DFT results

When the gas-phase conversion of AlCl3 to Al(HCOO)Cl2 via protonolysis by HCOOH with release of HCl is calculated with ωB97X-D3(BJ), the Al–Cl bond distance (reacting bond, first reactant) is 2.07 Å, the Al–Cl Mayer bond order in the first reactant (reacting bond) is 1.27, the Al Hirshfeld charge (first reactant) is 0.54 e, the separation between the H and O atoms of the second reactant's reacting bond is 0.97 Å and the Mayer bond order of the reacting H-O bond in the second reactant is 0.95. We ran RPBE on rescaled rev-vdW-DF2 geometries on B in place of one Rh atom 3.3 Å below the Si-terminated MnP-type RhSi(011) surface (axes b < a < c, B relaxes off the site) (remark: the same calculation in rev-vdW-DF2 missed its lab check on pure metals) and found that its substitutional impurity formation energy (μ_B set by gaseous BH3 minus 3/2 H2, μ_Rh by bulk solid Rh) is 2.63 eV. We ran r²SCAN+rVV10 on the reaction [C5H7O2]* + Mo(NtBu)2(NMe2)2 → NMe2* + [C5H7O2]Mo(NtBu)2(NMe2)* (Mo(NtBu)2(NMe2)2 = bis(tert-butylimido)bis(dimethylamido)molybdenum) at a full inhibitor layer of acetylacetone (enol) (bound by Hacac → C5H7O2* + ½ H2; 3.4 per nm²), less one molecule per cell, on clean TiN (100) facet (1.78 nm² periodic slab model) (remark: not checked against measurements; an unconfirmed saddle) and found that its TS energy relative to separated reactants is 2.06 eV and its activation barrier from the adsorbed state is 2.90 eV. We ran RPBE//rev-vdW-DF2 on cleavage of bromine from surface-bound SiBr3CH3, with SiBr2CH3 and Br both staying adsorbed, on tetragonal WSi2(112) terminated by silicon (remark: the reactant is unbound in this method, so this means little) and found that its activation barrier relative to the adsorbed reactant is 0.73 eV. When a Si self-interstitial in zinc-blende Si0.5Ge0.5 (an ordered alloy, charge +1, spin 1/2, about C1 symmetry, nucleus: Ge with 5 Si at 2.39 to 2.76 Å and 2 Ge at 2.49 to 2.77 Å, part of the defect, 2.39 Å from the atom with the most spin) is calculated with PBEsol on HSE06 geometries (remark: this charge is never the stable one; sensitive to the k-mesh), the integrated spin magnetization in the atom's Voronoi volume is 0.029 electrons. We ran HSE06 (relaxed in HSE06) on the fluorine-on-oxygen substitutional defect in amorphous indium-gallium-zinc oxide (In:Ga:Zn molar ratio of 4:2:3) (on a fourfold-coordinated O site with In neighbors at 2.09, 2.19, 2.24 and 2.28 Å in the defect-free host) (remark: a learned potential made the glass; not checked against measurements; one site in one model) and found that its E_c − ε(+1/-1) is -0.65 eV. We ran RPBE on rescaled r²SCAN geometries on a free-standing 1.07 nm thick (100) film of Cu (Fm-3m) (6 atomic layers, with 7.8 F atoms/nm² adsorbed in an ordered layer on the top face, 300 K, current along [001]) (remark: not checked against measurements) and found that its ballistic conductance per unit width is 8.07 G₀/nm, its ballistic conductance per unit cross-sectional area is 0.568 ×10¹⁵ S/m², its ballistic conductance per area normalized to the bulk value is 0.540, its bulk-normalized conductivity (CRTA, same τ as bulk) is 0.390 and its G_bal/G_bal,clean along the same crystal direction is 0.578. When a Ga atom (neighbours O at 1.88, 1.90 and 1.92 Å; H at 1.58 Å; nearest metal In at 3.05 Å; 1.58 Å from the defect) at an O vacancy holding one H (charge +1; as H on metal; the missing O was bonded to 2 Ga and 1 Zn; nearest metals Ga at 1.8 Å, Ga at 2.1 Å, Zn at 2.7 Å, In at 3.6 Å and In at 3.9 Å) in a-InGaZnO4 (low density, 5.24 g/cc) is calculated with HSE06 on r²SCAN geometries (remark: such values missed their lab check; a learned potential made the glass), the ⁷¹Ga quadrupole coupling constant (C_Q) is -24.1 MHz and the quadrupole asymmetry parameter η is 0.83. We ran LAK on r²SCAN geometries on an O atom (neighbours Ga at 1.98 Å (which has 5 O), Zn at 1.98 Å (4 O), Ga at 2.02 Å (3 O), Zn at 2.05 Å (4 O); 3.27 Å from the defect) at an O vacancy holding one H (charge -1; as H on metal; the missing O was bonded to 1 In, 1 Ga and 2 Zn; nearest metals Zn at 1.4 Å, Ga at 1.6 Å, Zn at 2.3 Å, In at 2.4 Å and Ga at 3.4 Å) in amorphous indium gallium zinc oxide with an atomic ratio of In:Ga:Zn = 1:3:2 (remark: such values missed their lab check; a learned potential made the glass; it may ionize in a larger cell; metals trap two of the electrons, and in HSE06 such forms are almost never as stable as charge +1) and found that its ¹⁷O quadrupole coupling C_Q (eQV_zz/h) is -2.10 MHz and its quadrupole asymmetry parameter η is 0.33. When an ordered alloy with Y on 1 of 6 Al sites in aluminum nitride (P63mc, hexagonal) (B4 parent lattice, cell formula Al5YN6, cell symmetry P31m, total charge 0, tensile axis [0001], uniaxial stress conditions) is calculated with DFT-r2SCAN, the strain perpendicular to both the pulling direction and [2-1-10] at 1% axial extension is -0.2 %, the strain perpendicular to both the pulling direction and [2-1-10] at 2.5% axial extension is -0.5 %, the strain perpendicular to both the pulling direction and [2-1-10] at 5% axial extension is -1.0 %, the strain perpendicular to both the pulling direction and [2-1-10] at 7.5% axial extension is -1.4 %, the strain perpendicular to both the pulling direction and [2-1-10] at 10% axial extension is -1.7 % and the strain perpendicular to both the pulling direction and [2-1-10] at 12.5% axial extension is -2.0 %. When cyclo[CH(O)CHCHCHCHCH]_ad + O_ad → cyclo[CCHCH(O)CHCHCH]_ad + OH_ad on the (211) surface of Ir is calculated with rev-vdW-DF2, the d(C–H) at the transition state for the bond being cleaved is 1.49 Å, the hydrogen-oxygen distance in the activated complex (bond being formed) is 1.17 Å, the imaginary frequency of the transition state (magnitude, rigid slab) is 1262 cm⁻¹, the Bader charge on the adsorbate in the transition state (net) is -1.19 e and the ΔZPE‡ (forward) is -0.19 eV. When the reaction Si2Cl6* → SiCl2SiCl3* + Cl* on Co/Si-terminated CoSi(100) is calculated with harmonic transition-state theory on rev-vdW-DF2 (remark: this method missed its lab check on barriers; an adsorbate has partly split), the 300 °C reverse rate constant per site at unit coverages, log10(k/s⁻¹) is 3.6. When Al0.67Sc0.33N (wurtzite), Y content 8.33% of cation sites (zero stress, single Al28Sc16Y4N48 SQS, homogeneous polarization switching via the nonpolar h-BN-like phase) is calculated with r²SCAN+rVV10 (remark: this method missed its lab check; real films switch at far lower fields), the E_c (intrinsic, max. path slope, forward) is 12.6 MV/cm and the backward intrinsic coercive field (maximum-slope estimate from the switching path) is 12.6 MV/cm. When the band of the torsion of CH3 bonded to N (mixed with the rock of CH3 bonded to N; the higher in wavenumber of 2 such; 2 modes per cell) at the reacting site after the step N-H* + HfCp(NMe2)3 → N-Hf(C5H5)(NMe2)2* + HNMe2 on β-Si3N4(0001) with 6.0 NH2 and 6.0 NH per nm² (1.5 nm² cell) is calculated with r²SCAN+rVV10 (remark: not checked against measurements; the product may have lower forms; less sure, as it couples to atoms that were held), the IR band intensity per simulation cell (electric field along the surface normal) is 9.7 km/mol. We ran r²SCAN+rVV10 on one Kr atom in hydrogenated amorphous silicon carbonitride (SiCN:H) with 21% H (modelled as Si46N32C26H28) (at one cell's bottleneck, in a ring of 8 Si, 4 C and 4 N atoms, centred 1.57 Å from the nearest atom of the undisturbed glass, closest contact Kr to H 2.20 Å) (remark: not checked against measurements; the glass is a bond-switching model) and found that its activation energy for permeation, from the gas phase to the top of the easiest path through the glass is 2.68 eV, its diffusion activation energy E_D (maximum along the most favourable pathway through the glass, measured from the most stable site) is 3.02 eV and its ΔE_ZPE for the barrier to permeation is 0.02 eV. When a pair made of Si replacing Hf and C replacing O in monoclinic hafnia (lowest-energy configuration for each charge state) is calculated with DD-r²SCAN (remark: not checked against measurements), the relaxation volume at charge +2, Fermi level at the top of the valence band is -3.1 Å³, the trace of the relaxation volume tensor for q = +2, E_F at the CBM is -0.6 Å³, the strain derivative of the defect formation energy, dE_f/dε, for biaxial tension in the (001) plane, q = +2, E_F at the VBM is -52 meV/% and the strain coefficient of the formation energy for uniaxial stress along [100], tension positive, charge state q = +2, E_F = VBM is -41 meV/%.